Calculated properties

monoclinic GeSi3 (C2), -4.5% equibiaxial strain in (001)
functional: Tersoff (force field)
energy relative to the unstrained cell: 45.18 meV/atom
mean in-plane stress, positive in tension: -7.562 GPa

hexagonal ScAl2N3 (P6_3mc), shear strain of +2.25% between the [1-100] and [11-20] directions
functional: r2SCAN
energy relative to the unstrained cell: 1.808 meV/atom
shear stress: 2.204 GPa

InGaAlSb3 (Imm2), +2% biaxial strain in the (100) plane
functional: PBEsol
energy relative to the unstrained cell: 7.261 meV/atom
mean in-plane stress, positive in tension: 1.820 GPa

tetragonal Ti2CuAl (P4/mmm), -1% equibiaxial strain in (001)
functional: PET-OMAD-S (machine-learned potential)
energy relative to the unstrained cell: 0.884 meV/atom
mean in-plane stress, positive in tension: -0.833 GPa

trigonal InBNSb (P3m1), +1.5% equibiaxial strain in (11-20)
functional: PET-MAD-S 1.6 (machine-learned potential)
energy relative to the unstrained cell: 4.535 meV/atom
mean in-plane stress, positive in tension: 2.757 GPa

orthorhombic AlGaAsP (Pmm2), +1.2% equibiaxial strain in (010)
functional: GFN1-xTB (tight binding)
energy relative to the unstrained cell: 2.510 meV/atom
mean in-plane stress, positive in tension: 1.477 GPa

trigonal InGa3Se3S (P3m1), under uniaxial strain of +4.5% in the [1-100] direction
functional: PBE+D3(BJ)
energy relative to the unstrained cell: 11.23 meV/atom
uniaxial stress, positive in tension: 3.173 GPa

monoclinic CoGe (C2/m), +4.5% equibiaxial strain in (001)
functional: PET-MAD-S 1.6 (machine-learned potential)
energy relative to the unstrained cell: 42.29 meV/atom
mean in-plane stress, positive in tension: 10.64 GPa

trigonal Mg4GeSiO8 (P3m1), +1.5% equibiaxial strain in (0001)
functional: PBE
energy relative to the unstrained cell: 2.855 meV/atom
mean in-plane stress, positive in tension: 3.005 GPa

trigonal Sn5Ge3Si4 (P3m1), under uniaxial strain of -1.5% in the [1-100] direction
functional: PBEsol
remark: doubtful
energy relative to the unstrained cell: 1.364 meV/atom

cubic LiPbTiH6 (F-43m), -2% equibiaxial strain in (001)
functional: PET-OMat-S (machine-learned potential)
energy relative to the unstrained cell: 2.199 meV/atom
mean in-plane stress, positive in tension: -1.522 GPa

IrPt2Ni5Si8 (Pm), +2.4% biaxial strain in the (001) plane
functional: PET-MAD-S 1.6 (machine-learned potential)
energy relative to the unstrained cell: 14.67 meV/atom
mean in-plane stress, positive in tension: 7.229 GPa

Ba4MgZnAs4 (I222), -0.75% biaxial strain in the (001) plane
functional: PBE
energy relative to the unstrained cell: 0.887 meV/atom
mean in-plane stress, positive in tension: -0.571 GPa

MgCuP (Pnma), +2% biaxial strain in the (100) plane, other dimensions held
functional: PBEsol
energy relative to the unstrained cell: 8.452 meV/atom
mean in-plane stress, positive in tension: 4.638 GPa

trigonal Zn3S2Se (P3m1), (0001)-plane biaxial strain: -4.5%, cell clamped out of plane
functional: PET-MAD-S 1.6 (machine-learned potential)
energy relative to the unstrained cell: 48.69 meV/atom
mean in-plane stress, positive in tension: -9.241 GPa

WMoO6 (Imma), +5.4% shear strain between [010] and [001]
functional: PET-OMAD-S (machine-learned potential)
energy relative to the unstrained cell: 6.456 meV/atom
shear stress: 2.742 GPa

InP, (001)-plane biaxial strain: +2%, cell clamped out of plane
functional: PBEsol
energy relative to the unstrained cell: 8.066 meV/atom
mean in-plane stress, positive in tension: 2.741 GPa

R-Nb2O5 (C2/m), +1.5% uniaxial strain along [010]
functional: PBEsol
energy relative to the unstrained cell: 2.132 meV/atom
uniaxial stress, positive in tension: 3.364 GPa

rhombohedral LaBiFe2O6 (R32), -2.4% equibiaxial strain in (0001)
functional: PBEsol
remark: doubtful
energy relative to the unstrained cell: 11.95 meV/atom

cubic InSn3 (Fm-3m), ε = +1.6% along [111], all other strain components zero
functional: MACE-MPA-0 (machine-learned potential)
energy relative to the unstrained cell: 1.275 meV/atom
uniaxial stress, positive in tension: 0.906 GPa

Ba2TiSnO6 (P4/mmm), +1.2% uniaxial strain along [001]
functional: SevenNet-0 (machine-learned potential)
energy relative to the unstrained cell: 1.264 meV/atom
uniaxial stress, positive in tension: 2.386 GPa

Au3Ag3Sn2 (Pm), +1.5% shear strain between [001] and [010]
functional: PET-OMat-S (machine-learned potential)
energy relative to the unstrained cell: 0.044 meV/atom
shear stress: 0.048 GPa

24R-SiC, +1.5% equibiaxial strain in (0001)
functional: Tersoff (force field)
energy relative to the unstrained cell: 8.348 meV/atom
mean in-plane stress, positive in tension: 8.586 GPa

rhombohedral GaAl4As5 (R3m), under uniaxial strain of -1.2% in the [0001] direction
functional: GFN1-xTB (tight binding)
energy relative to the unstrained cell: 0.937 meV/atom
uniaxial stress, positive in tension: -1.141 GPa

monoclinic Ga3AlO6 (Cm), shear strain of +4.5% between the [100] and [010] directions
functional: PBE
energy relative to the unstrained cell: 6.474 meV/atom
shear stress: 4.354 GPa

trigonal VW7N8 (P3m1), ε = +1.5% along [0001], all other strain components zero
functional: PET-MAD-S 1.6 (machine-learned potential)
energy relative to the unstrained cell: 4.213 meV/atom
uniaxial stress, positive in tension: 9.030 GPa

monoclinic InGaN2 (Cm), under uniaxial strain of -0.5% in the [001] direction
functional: GFN1-xTB (tight binding)
energy relative to the unstrained cell: 0.108 meV/atom
uniaxial stress, positive in tension: -0.453 GPa

tetragonal ZrTa2 (I4/mmm), under uniaxial strain of +1.5% in the [001] direction
functional: EAM (force field)
energy relative to the unstrained cell: 1.567 meV/atom
uniaxial stress, positive in tension: 1.727 GPa

CoNiO2 (P2/m), +2.4% biaxial strain in the (001) plane
functional: rigid-ion Morse (force field)
remark: doubtful: it relaxed to a cell whose proportions differ from the given one's by over 8%
energy relative to the unstrained cell: 9.901 meV/atom
mean in-plane stress, positive in tension: 6.619 GPa

n = 3 Ruddlesden–Popper Sr4Ti3O10, under uniaxial strain of +1.6% in the [100] direction
functional: PBEsol
energy relative to the unstrained cell: 2.375 meV/atom
uniaxial stress, positive in tension: 3.917 GPa

hexagonal InGaTe2 (P-6m2), -0.8% equibiaxial strain in (0001)
functional: PET-OMAD-S+D3(BJ) (machine-learned potential)
energy relative to the unstrained cell: 0.934 meV/atom
mean in-plane stress, positive in tension: -0.630 GPa

hexagonal WMoS2Se2 (P-6m2), -1% equibiaxial strain in (0001)
functional: PET-OMAD-S+D3(BJ) (machine-learned potential)
energy relative to the unstrained cell: 3.060 meV/atom
mean in-plane stress, positive in tension: -2.860 GPa